HSE06 run on BaCdS2 in Pnma finished: calculated smallest direct gap = 2.66 eV, calculated fundamental gap including spin–orbit effects = 2.66 eV
r²SCAN+rVV10 run on SiW2 in I4/mcm, (1 0 1) face finished: work function Φ = 4.4 eV
r²SCAN+U run on MnPa4O10 in I4/m finished: atomic volume = 13 Å³ per atom
HSE06 run on Cu2SSe2Sn in Cc finished: magnetization M = 0.0 Bohr magnetons per atom
r2SCAN run on AgZn2F5 in Cmcm finished: mass per unit volume = 5.38 g/cm^3, energy relative to competing phases = 34 meV/atom, cohesion energy = 3.48 eV per atom
HSE06 run on magnesium azide (Mg(N3)2) in Fddd finished: E_f = 0.2 eV per atom
r2SCAN run on SrAl2O4 in P21/m finished: E_f = -3.3 eV per atom; vs expt.: SrAl2O4 (α, P21): formation enthalpy = -2338.9 kJ/mol (298 K)
r²SCAN, for the best-conducting or the mean polarisation run on AlB4Fe2V in Pmmm (remark: above a zero of ε1 at 0.59 eV that is too damped to count) finished: lowest plasmon excitation energy (polarization-averaged or polarized along the best-conducting direction) = 23.87 eV
r²SCAN+U run on ClCuH6NO6Se2 in P212121 finished: B_0 = 32 GPa
r2SCAN run on keutschite (AgAsCu2S4), (0 0 1) face finished: ionization energy = 5.2 eV
r2SCAN run on TbSF in P4/nmm finished: max. principal κ_L (300 K, BTE, r2SCAN) = 5.65 W/m-K
r2SCAN run on Al10PrRu2 in Cmcm finished: E_f = -0.6 eV per atom
HSE06 run on AgAlS4Zn2 in I-42m finished: magnetization M = 0.0 Bohr magnetons per atom
r2SCAN run on Pb2SeTe in R-3m, (21-34) face finished: γ_surf = 0.3 J m-2
MPB, on r²SCAN with the gap of HSE06 run on Ca3O12SrTi4 in Pm finished: min. wavelength for anomalous dispersion (negative β_2) in a waveguide = 675 nm
AMSET without the carriers' screening of phonons (r²SCAN's bands fitted to HSE06's, with spin-orbit coupling) run on MgZnTeS in R3m finished: Fröhlich scattering fraction for holes in the impurity-free crystal at 600 K = 93 %, best-to-worst-axis S²σ ratio at 600 K from AMSET, at the hole concentration that maximises the best-axis S²σ = 205.5, maximum p-type power factor along the best axis at 600 K from AMSET = 10.8 μW/(cm K²), hole conductivity σ_p from AMSET (10¹⁹ holes/cm³, 600 K) = 40 S/cm, hole mobility at p = 10¹⁹ cm⁻³ and 600 K (AMSET) = 25 cm2/V·s
HSE06 run on Sr2Al2O5 in Pbca finished: magnetization M = 0.0 Bohr magnetons per atom
HSE06 run on Cu2MoO5 in C2/m, temperature: 300 finished: relative contribution of four-phonon processes to the scattering of heat-carrying modes at room temperature, from the Boltzmann transport equation with HSE06 = 35.2 %, mean free path above which phonons carry half of the heat at room temperature (Boltzmann transport, HSE06) = 6.1 nm
r²SCAN+rVV10 run on Sr2TeBr2 in P-3m1 finished: r2SCAN phonon thermal conductivity in the a direction at room temperature from Boltzmann transport theory = 1.10 W/m-K, lattice thermal cond. κ_latt ∥ b (T = 300 K, r2SCAN, Boltzmann eq.) = 1.10 W/m-K, phonon thermal conductivity along the c axis at room temperature from r2SCAN Boltzmann transport calculations = 1.18 W/m-K, r2SCAN BTE mean free path Λ_50 at 50% thermal conductivity accumulation at room temperature = 6.2 nm, κ_L (avg., isotopically pure, 300 K, r2SCAN-BTE) = 1.13 W/m-K, four-phonon (4ph) share of scattering among the phonons responsible for heat transport at room temperature from the Peierls–Boltzmann equation in r2SCAN = 13.5 %
r2SCAN run on dinickel silicide (Ni2Si) in P-62m, (10-11) face, ISPIN = 1 finished: work function Φ = 4.7 eV; vs expt.: Ni2Si (Pnma): work function = 4.94 eV
PBE0 run on SrZnB2O5 in C2 finished: magnetization M = 0.0 Bohr magnetons per atom
rev-vdW-DF2 run on Rb2CN2 in C2/m finished: mass per unit volume = 3.44 g/cm^3, energy relative to competing phases = -266 meV/atom
r²SCAN, from the Fermi surface run on Hf4Ni3Rh in Pmm2 finished: mean plasma frequency = 3.47 eV
r2SCAN run on half-Heusler BiGdPd finished: B_0 = 84 GPa
r2SCAN run on AuHfRh2 in P4/mmm finished: atomic volume = 16 Å³ per atom
HSE06 run on Ba3GaO7Sb in I4mm finished: E_f = -2.3 eV per atom
TASK run on CuGaSSe in I212121 finished: calculated energy difference ΔE_g between the smallest direct and fundamental band gaps in TASK = 0.00 eV
HSE06 run on Ag2In2Se3Te in C2 finished: calculated band gap E_g = 0.9 eV
Boltzmann equation in r²SCAN+rVV10 run on AgAsCu2Te4 in I-4, temperature: 300 (remark: without scattering by electrons; metallic, and in good metals electrons carry most of the heat; the lattice part leaves out scattering by electrons, so may be too high) finished: mean κ_lat at room temperature obtained by solving the phonon Boltzmann equation with r2SCAN force constants = 2.10 W/m-K, lattice thermal conductivity along the least conductive direction at room temperature (dispersion-corrected r2SCAN) = 1.88 W/m-K, r2SCAN+rVV10 anisotropy ratio (max/min) of the lattice thermal conductivity at room temperature = 1.18
r2SCAN run on N2PtSr2 in I4/mmm, (1 1 0) face finished: ionization energy = 2.8 eV
r²SCAN+rVV10 run on AsS3Te in P21/m finished: atomic volume = 25 Å³ per atom
r2SCAN run on La2O5Sr2 in Cmce finished: E_f = -3.3 eV per atom